Simulation summary

(110)-oriented O1 Sc3 Zn1 surface in Pm3̄m, top layer half a layer of Sc, then ScZnO by r²SCAN → work function 2.79 eV
Mg2RuH6 in Fm-3m, (331) surface, ending in 2 H (out of MgH3) over MgH (out of MgH3) and Ru by r²SCAN → surface energy 0.73 J/m²